Simulation summary

HSE06 gives BaMgS2 [Pmmn] a lattice parameter a of 4.237 Å, a b lattice parameter of 5.045 Å, a unit-cell parameter c of 9.496 Å, a mass density of 3.694 g cm⁻³, an average distance from each atom to its closest neighbor of 2.644 Å and a shortest interatomic distance of 2.470 Å.

LDA gives the Br_Te defect (site 7 of 7) in trigonal Bi3 Sb3 Se2 Te7 [P3m1, no. 156] (substitution level 1/21) a substitution energy E_sub of -0.87 eV.

r2SCAN predicts that LuLi2Ag3 [P-3m1] (remark: doubtful: the cell and its end members may not have kept one structure) has a LuAg5–LuLi5 mixing energy (C2/m endmembers as reference) of -139.1 meV/atom.

HSE06 predicts that the (110) facet of monoclinic Au3 Ni1 Pd2 Sn6 [C2/m, no. 12] (8.1 Å thick layer) has a theoretical energy band gap of 0.00 eV.

HSE06 predicts that the Al_Ge defect in monoclinic Ge1 Pd1 Se3 [C2/m, no. 12] (substitution level 1/6) (remark: doubtful: it includes the strain energy of another functional's geometry) has a substitution energy E_sub of -0.36 eV.

HSE06 gives the Ni_Fe defect in tetragonal Fe1 Mn3 Si4 Y2 [P-4m2, no. 115] (substitution level 1/4) (remark: doubtful) a substitution energy E_sub of -0.65 eV.

rVV10 gives a free-standing 2D crystal of monoclinic Pb1 S2 Sn1 [P21/c, no. 14] (2 layers thick) an ionization energy of 4.64 eV.

sX-LDA gives the (001) facet of monoclinic Cl2 I4 Rb2 Zr1 [C2/m, no. 12] (19.2 Å thick layer) an EA of 3.66 eV.

DD-RSH-CAM gives tetragonal ordered Hg0.2Zn0.8Te [I-4m2, no. 119] a theoretical widest DOS gap near the Fermi level EF of 1.842 eV and a theoretical ε(lowest unoccupied) − ε(highest occupied) of 1.842 eV.

Experiment gives bulk BaAl2S4 (cubic, Pa-3) a band gap of 4.1 eV. HSEsol+SOC gives the (100) facet of tetragonal barium aluminum sulfide [I422, no. 97] (11.5 Å thick layer) a theoretical energy band gap of 4.38 eV.

HSE06 gives the Se_Br defect (site 2 of 2) in monoclinic As1 Br2 Ca4 P1 [P2/m, no. 10] (substitution level 1/8) (remark: doubtful: a hybrid seldom loses a moment, so this one has probably kept a false state from its start) a theoretical widest DOS gap near the Fermi level EF of 1.872 eV, a theoretical ε(lowest unoccupied) − ε(highest occupied) of 0.000 eV, a total spin moment per cell of 0.000 μB and a largest atomic spin magnetic moment of 0.000 μB.

HSE06 predicts that the W_Ta defect (site 4 of 5) in trigonal C3 Nb1 Ta5 [P3m1, no. 156] (substitution level 1/20) has an electronic density of states near the Fermi level (within about 0.4 eV) of 0.230 states/eV per atom.

r2SCAN gives the neutral V_Al defect in tetragonal Al2 Mo2 Ti1 [P4/mbm, no. 127] (supercell of 30 atoms) an electronic density of states near the Fermi level (within about 0.4 eV) of 0.425 states/eV per atom.

HSE06 gives the (11-20) facet of trigonal Mo1 Nb1 W4 [P3m1, no. 156] (4.5 Å thick layer) a theoretical energy band gap of 0.00 eV.

r2SCAN gives the neutral V_Al defect in trigonal Al2 Fe7 [P-3m1, no. 164] (supercell of 36 atoms) an electronic density of states near the Fermi level (within about 0.4 eV) of 0.568 states/eV per atom, a near-EF spin polarization of -35.54 %, a total spin moment per cell of 67.33 μB and a largest atomic spin magnetic moment of 2.696 μB.

r²SCAN+D3(BJ) gives the neutral V_In defect in tetragonal ordered In0.25Ga0.75N [P-4m2, no. 115] (supercell of 32 atoms) a total spin moment per cell of 3 μB and a largest atomic spin magnetic moment of 0.579 μB.